DFT results

We ran MACE-MPA-0+D3(BJ) (machine-learned potential) on ordered Mg0.2Cd0.8Se0.4Te0.6 (Cm, monoclinic) and found that its formation enthalpy is -0.5 eV atom⁻¹.